CmS₂ (No. 225); DFT (PBEsol); magnetic moment: 2.0 μ_B/atom